DFT results

r2SCAN predicts that SrScZr2N4 (01-18) (#166) has a work function of 1.79 eV.
r2SCAN gives Ge12Si12O47Te (#1) a formation energy from the elements of -2.28 eV atom⁻¹.